DFT results

compound  symmetry  system  theory  remark  result
In2Al3P3As2(11-20) slab  R3m  4.0 Å thick layer  DFT (PBEsol)  -  mean nearest-neighbour distance 2.368 Å; slab thickness between the outermost nuclei 2.607 Å; shortest interatomic distance d_min 2.296 Å
Mg2ZnCl6  -  2D sheet  DFT (LDA)  -  E_vac − E_VBM 8.08 eV
Hf4ZrC5  C2/m  -  DFT (r2SCAN)  -  calculated band gap 0.00 eV
GaAlO3  R-3  -  DFT (PBE)  doubtful: it includes the strain energy of another functional's geometry  enthalpy of formation -2.36 eV atom⁻¹
HfWTe8  P422  (100) surface, 6.6 Å film  RPBE  -  E_surf 0.07 J/m2
SiAs  -  sheet  DFT (PBEsol)  -  conduction-band effective mass 0.23 m0
Al3PAs2(100) slab  I-4m2  9.9 Å thick layer  DFT (LDA)  -  CBM depth below vacuum 4.85 eV
ScAlO3  R3c  Sn substituting for Al, 1 in 8  DFT (PBE)  -  total spin moment per cell 1 Bohr magnetons; largest local magnetic moment (spin contribution) 0.607 Bohr magnetons
GaSn  I-4m2  Sn-site Zn, site fraction 1/16  DFT (r2SCAN)  doubtful: it includes the strain energy of another functional's geometry  substitutional energy 0.50 eV
BaSrHfZrO6  P2/m  -  DFT (r2SCAN)  doubtful: the cell and its end members may not have kept one structure  mixing energy relative to BaSrZr2O6 and BaSrHf2O6 in the Cmmm structure 0.309 meV per atom
CuSnO2  P4mm  -  PBE+D3(BJ)  -  a 3.861 Å; c-axis length 4.036 Å
In4SbP3  P-43m  -  B3PW91  -  calculated band gap 0.85 eV